Simulation summary

Calculations on the gas-phase dissociation HfCpF2 → HfF2 + Cp with r2SCAN-D4//ωB97X-D3(BJ) (remark: not checked against measurements; the spin-orbit correction may lower a closed shell slightly too much) yield a bond dissociation energy at 0 K of 4.43 eV.
With ωB97M(2)//PBE0-D3(BJ), we obtain for the gas-phase reaction HfCp2Me2 + HF → HfCp2MeF + CH4 (remark: not checked against measurements; the reactants first form a complex; the barrier from the reactants' complex may be much higher) an activation enthalpy at 298 K (one step, from separated reactants) of 2.4 kJ/mol.
Calculations on a complex of a substitutional tellurium atom and the fluorine interstitial in Si (charge state +1, C_3v symmetry) with RPBE at r2SCAN's lattice yield a bond length F-Si (at the defect, 64-site cell, one k-point) of 1.744 Å.
Calculations on Ru(CO) adsorbed on the (100) facet of RuAl with Al as the terminating layer with rev-vdW-DF2 yield a net Bader charge on the adsorbate of -1.90 e, a work function change on adsorption (one adsorbate per 1.07 nm²) of 1.24 eV and a highest harmonic wavenumber of the adsorbate of 1934 cm-1.
With ωB97M-V//ωB97X-D3(BJ), we obtain for the gas-phase dissociation Sb(vinyl)⁻ → Sb + C2H3⁻ (remark: not checked against measurements) a dissociation energy at 0 K of 2.98 eV.
Calculations on BN (No. 216) ([100] tensile deformation with full transverse and shear relaxation) with r2SCAN yield a transverse strain (along [010], at 1% tensile strain) of -0.2 %, a transverse strain (along [010], at 2.5% tensile strain) of -0.4 %, a transverse strain (along [010], at 5% tensile strain) of -0.7 %, a transverse strain (along [010], at 7.5% tensile strain) of -0.9 %, a transverse strain (along [010], at 10% tensile strain) of -1.1 % and a transverse strain (along [010], at 12.5% tensile strain) of -1.2 %.
Calculations on a surface Ru atom (bonded to O and 9 Ru, and to O of the adsorbate; 1.1 Å below the adsorbate-free surface's top heavy atom; one of 2 alike) beside reacted N2O (split into N2 (on Ru) and O (on Ru)) on Ru(0001) slab with an ordered (2×2) overlayer of O adatoms in threefold hcp positions (¼ monolayer) (surface concentration Γ = 0.99 nm⁻²) with PBEsol ΔSCF on r2SCAN+rVV10 geometries (remark: other products may be lower) yield a core-level Ru 3d5/2 binding energy (from the Fermi level, calibrated to one measured line) of 280.27 eV and a core-level Ru 3d5/2 binding-energy shift (relative to the substrate's own line) of 0.28 eV.
With rev-vdW-DF2, we obtain for the Si-terminated ZrSi2(021) surface with an adsorbed CHC layer (lattice constants c < a < b) (A = 0.92 nm²) a work function (5.5 per nm²) of 4.24 eV, a mean Bader charge per adsorbate (5.5 per nm²) of -2.17 e, a work function (6.6 per nm²) of 4.23 eV and a mean Bader charge per adsorbate (6.6 per nm²) of -2.15 e.
With HSE06, we obtain for interstitial C next to interstitial H in 4H-SiC (P63mc) (in its lowest form at each charge) (remark: not checked against measurements) a transition level above the valence band top at a hydrostatic volume change of -1.5% (+1/0) of 1.325 eV, a transition level above the valence band top at a hydrostatic volume change of +1.5% (+1/0) of 1.278 eV, a transition level above the valence band top at -2% biaxial strain in the (001) plane (+1/0) of 1.346 eV, a transition level above the valence band top at +2% biaxial strain in the (001) plane (+1/0) of 1.091 eV, a transition level above the valence band top at -1% strain under uniaxial stress along [100] in the most favourable orientation (+1/0) of 1.210 eV and a transition level above the valence band top at +1% strain under uniaxial stress along [100] in the most favourable orientation (+1/0) of 1.224 eV.
Calculations on a complex of an arsenic substitutional on silicon and the fluorine interstitial in quartz (SiO2) (No. 154) (charge -1, spin 1/2, about C1 symmetry, nucleus: O with 2 Si at 1.61 to 1.63 Å, 4.24 Å from the atom with the most spin) with DD-PBE0 on HSE06 geometries (remark: this charge is never the stable one) yield an isotropic ¹⁷O hyperfine coupling a of -3.99 MHz, an axial ¹⁷O hyperfine coupling b (A∥ = a + 2b) of -1.85 MHz, a quadrupole coupling eQVzz/h of ¹⁷O of -4.81 MHz and a net spin on the atom (in its Voronoi cell) of 0.010 electrons.
With r2SCAN-D4//ωB97X-D3(BJ), we obtain for the gas-phase dissociative ionization e⁻ + NbOCl → NbCl⁺ + O + 2 e⁻ (remark: not checked against measurements) a thermochemical threshold energy at 0 K of 14.84 eV.
With r2SCAN, we obtain for a Zn atom (neighbours O at 1.91, 1.94, 2.03 and 2.03 Å; nearest metal Zn at 2.95 Å; 5.06 Å from the defect) at an O vacancy holding one H (charge 0; as H on metal; the missing O was bonded to 1 Ga and 2 Zn; nearest metals Zn at 1.4 Å, Zn at 2.0 Å, Ga at 2.6 Å, Ga at 3.2 Å and Zn at 3.5 Å) in amorphous Ga-Zn oxide (Ga:Zn = 1:2) (remark: not checked against measurements; a learned potential made the glass; the isotropic part lacks core polarization; this form is never the stable one in HSE06) an isotropic ⁶⁷Zn hyperfine coupling of 11.3 MHz, a principal ⁶⁷Zn hyperfine value (smallest in size) of 10.1 MHz, a principal ⁶⁷Zn hyperfine value (middle in size) of 10.8 MHz and a principal ⁶⁷Zn hyperfine value (largest in size) of 13.0 MHz.
Calculations on an O atom (bonded to 4 In at 2.09 to 2.18 Å) in a-In2O3 (defect-free quenched configuration #4) with LAK on r2SCAN geometries (remark: such values missed their lab check; a learned potential made the glass) yield a quadrupole coupling C_Q of ¹⁷O of -2.09 MHz.
With r2SCAN+rVV10, we obtain for GaMe3 adsorbed on bare monoclinic ZrO2(-111) (molecular adsorbate, areal density 0.75 nm⁻²) (remark: not checked against measurements) an adsorption energy (negative if bound) of -1.57 eV.
Calculations on SiHBr3_ad → SiBr3_ad + H_ad on TiSi2(021) (C49 phase, Si termination, axes b > c > a) with harmonic transition-state theory on rev-vdW-DF2 (remark: this method missed its lab check on barriers) yield a log10 of the forward rate constant in s⁻¹ (200 °C) of 11.6, a log10 of the forward rate constant in s⁻¹ (300 °C) of 11.8, a log10 of the forward rate constant in s⁻¹ (400 °C) of 11.9, a log10 of the backward rate constant in s⁻¹ (300 °C, per site at unit coverages) of 3.3 and a log10 of the reaction probability per collision from the gas (300 °C) of -1.7.
Calculations on an O atom (bonded to 2 In and 1 Ga; 3.54 Å from the defect) at an O vacancy (charge 0; the missing O was bonded to 3 In and 1 Zn; nearest metals In at 1.7 Å, Zn at 1.7 Å, In at 2.3 Å, In at 2.6 Å and Ga at 3.6 Å) in a-InGaZnO4 with LAK on r2SCAN geometries (remark: such values missed their lab check; a learned potential made the glass) yield a quadrupole coupling C_Q of ¹⁷O of 5.67 MHz.